Calculated properties

Compound  Method  m_e* [m0]
half-Heusler BiCoZr  PBEsol  1.62